DFT results

trigonal AlGaInP₃ (P3m1), at the lattice parameters of InGaAlAs₃ by PBE => bulk modulus 39 GPa
TaW4 (C2/m) by EAM (force field) => bulk modulus 284 GPa
tetragonal MnKSb (P4/nmm) by PBEsol => bulk modulus 27 GPa
VTi2ZrN4 (P2/m) by PET-OMat-S (machine-learned potential) => bulk modulus 252 GPa
trigonal WSiC₂ (P3m1) by PBEsol => bulk modulus 234 GPa
HgZnS2 (P3m1) by Stillinger-Weber (force field) => bulk modulus 85 GPa
InNaO (P4/mmm) by PBE => bulk modulus 44 GPa
tetragonal AlCsF₄ (I4̄m2) by SevenNet-l3i5 (machine-learned potential) => bulk modulus 13 GPa
MgSnN2 (R3m) by PW91 => bulk modulus 107 GPa
hexagonal ZnSe (P6₃mc), at the lattice parameters of MnSe by PET-OMat-S (machine-learned potential) => bulk modulus 34 GPa [experiment: unstrained ZnSe (F-43m): bulk modulus 61.8 GPa]
tetragonal Ru₂HfY (P4/mmm) by PET-MAD-S 1.6 (machine-learned potential) => bulk modulus 142 GPa
orthorhombic AlInCdO₄ (Imma) by MACE-MPA-0 (machine-learned potential) => bulk modulus 142 GPa
rutile-type SiO₂ by CHGNet 0.3.0 (machine-learned potential) => bulk modulus 209 GPa [experiment: bulk modulus 305 GPa (stishovite)]
AlB5P6 (P-6m2) by GFN1-xTB (tight binding) => bulk modulus 62 GPa
fcc Fe (Fm3̄m) by PBE (remark: not the ground state) => bulk modulus 212 GPa [experiment: bulk modulus 127 GPa (fcc, zero-pressure value from linear pressure fit, synchrotron X-ray diffraction)]
trigonal W₅Te₈ (P3̄m1) by PET-OMat-S (machine-learned potential) => bulk modulus 67 GPa